Sr₄SnP (space group P4/mmm) by SevenNet-0 (machine-learned potential) → Hill-averaged shear modulus G_H 8.94 GPa, polycrystalline Young's modulus (Hill) 24.36 GPa, C11 41.94 GPa, C12 27.30 GPa, C13 18.04 GPa, C33 56.19 GPa